Calculated properties

sinoite (disilicon dinitride oxide), carbon substitutional on nitrogen (CN), 1/12 substitution; DFT-PBE; substitution energy: 3.47 eV
trigonal HfTiSSe3 (space group P3m1), chlorine substitutional on selenium (ClSe) (site 3 of 3), 1/12 substitution; r2SCAN+rVV10 (remark: doubtful: it includes the strain energy of another functional's geometry); substitution energy: -0.88 eV
monoclinic Y2ScInN4 (space group P2/m), zirconium substitutional on yttrium (ZrY) (site 1 of 2), 1/8 substitution; DFT-PBEsol (remark: doubtful); substitution energy: -0.12 eV
cubic Ba2ZrTiO6 (space group Fm-3m), hafnium substitutional on zirconium (HfZr), 1/4 substitution; DFT (r2SCAN) (remark: doubtful); substitution energy: -0.46 eV
Si2CGe (space group Pmm2), Co substituting for Si (next to 2 Ge and 2 Si), 1 in 16; MACE-MPA-0 (machine-learned potential); substitution energy: -1.33 eV
Ba2TiSnO6 (space group Amm2), Bi substituting for Ti, 1 in 4; PET-OMAD-S+D3(BJ) (machine-learned potential); substitution energy: 7.27 eV
monoclinic yttrium tantalate (space group P2_1), nitrogen substitutional on oxygen (NO) (site 2 of 4), 1/16 substitution; DFT-PBEsol (remark: doubtful: it includes the strain energy of another functional's geometry); substitution energy: 5.05 eV
monoclinic ordered NaCl0.8Br0.2 (space group C2/m), lithium substitutional on sodium (LiNa) (site 3 of 3), 1/15 substitution; DFT-PBEsol (remark: doubtful: it relaxed to a cell whose proportions differ from the given one's by over 8%); substitution energy: 0.07 eV
trigonal InGa3Te2S2 (space group P3m1), iodine substitutional on tellurium (ITe) (site 2 of 2), 1/8 substitution; revPBE+D3(BJ) (remark: doubtful: it includes the strain energy of another functional's geometry); substitution energy: -0.30 eV
CdHgZnTe3 (space group P1), As substituting for Te (site 1 of 6), 1 in 18; DFT-PBEsol (remark: doubtful); substitution energy: 1.03 eV
trigonal ordered As2Se0.5S0.5 (space group P3m1), bromine substitutional on selenium (BrSe) (site 2 of 2), 1/6 substitution; rev-vdW-DF2; substitution energy: -0.97 eV
rhombohedral HfNb3C4 (space group R-3m), molybdenum substitutional on niobium (MoNb) (site 2 of 2), 1/12 substitution; DFT-PBEsol; substitution energy: 1.40 eV
VSe2 (space group P-3m1), Cl substituting for Se, 1 in 18; PET-OMat-S (machine-learned potential) (remark: doubtful: it includes the strain energy of another functional's geometry); substitution energy: -1.03 eV
trigonal TaNbWP3 (space group P3m1), vanadium substitutional on tantalum, 1/4 substitution; optB86b-vdW (remark: doubtful: it includes the strain energy of another functional's geometry); substitution energy: 0.32 eV
trigonal ordered HfS0.5Se1.5 (space group P3m1), bismuth substitutional on sulfur (BiS), 1/4 substitution; DFT-PBEsol (remark: doubtful: it includes the strain energy of another functional's geometry); substitution energy: 3.22 eV
rhombohedral LaSc2RuO6 (space group R3), phosphorus substitutional on oxygen (PO) (3-fold site), 1/24 substitution; MACE-MPA-0 (machine-learned potential); substitution energy: 3.96 eV
double perovskite Ba2ScNbO6, potassium substitutional on barium (KBa), 1/6 substitution; MACE-MPA-0 (machine-learned potential); substitution energy: 3.56 eV
antiperovskite Ca3SnO (space group Pm-3m), phosphorus substitutional on oxygen (PO), 1/7 substitution; DFT-PBE; substitution energy: 4.91 eV
Sn2Si5Ge7 (space group Cm), Ga substituting for Si (site 3 of 5), 1 in 15; PET-OMAD-S (machine-learned potential); substitution energy: -0.15 eV
SiO2 (space group P1), As substituting for O (site 3 of 8), 1 in 16; MACE-MPA-0 (machine-learned potential); substitution energy: 6.35 eV
cubic disodium oxide (space group Fm-3m), lithium substitutional on sodium (LiNa), 1/32 substitution; DFT-PBE; substitution energy: -0.46 eV
molybdenite (molybdenum(IV) sulfide) (space group P6_3/mmc), scandium substitutional on molybdenum (ScMo), (0001)-oriented, in-plane biaxial strain of +0.75%, 1 of 8 sites doped; PET-OMat-S+D3(BJ) (machine-learned potential); substitution energy: 0.14 eV
hexagonal NbMoS4 (space group P-6m2), vanadium substitutional on niobium, 1/4 substitution; DFT-PBEsol (remark: doubtful: it includes the strain energy of another functional's geometry); substitution energy: 0.53 eV
Zr3Si5C8 (space group P-4), Al substituting for Si (site 4 of 4), 1 in 10; DFT (LDA); substitution energy: 0.21 eV
tetragonal BaYCu2O5 (space group P4/mmm), cobalt substitutional on copper (CoCu), 1/8 substitution; DFT-PBE; substitution energy: -1.39 eV
NaLi7O4 (space group P-43m), Co substituting for Na, 1 in 4; DFT-PBE; substitution energy: 2.74 eV
cubic carbon (space group Fd-3m), substitutional arsenic (AsC), 1/54 substitution; PET-MAD-S 1.6 (machine-learned potential); substitution energy: 6.45 eV
triclinic ordered Si0.5Ge0.375Sn0.125 (space group P1), gallium substitutional on tin (GaSn), 1/4 substitution; LAK (remark: doubtful: it includes the strain energy of another functional's geometry); substitution energy: -0.23 eV
C15 CaPd2 (space group Fd-3m), Cd substituting for Pd, 1 in 16; DFT-PBEsol (remark: doubtful: it includes the strain energy of another functional's geometry); substitution energy: 0.16 eV
tetragonal Ga3SbS4 (space group I4/mmm), arsenic substitutional on antimony (AsSb), 1/4 substitution; LAK (remark: doubtful: it includes the strain energy of another functional's geometry); substitution energy: 0.13 eV
trigonal NbMo3CN3 (space group P3m1), selenium substitutional on nitrogen (SeN) (site 2 of 3), 1/12 substitution; DFT-PBEsol; substitution energy: 3.93 eV
1T-tin(IV) selenide (space group P-3m1), sulfur substitutional on selenium (SSe), 1/18 substitution; r2SCAN+D3(BJ); substitution energy: -0.17 eV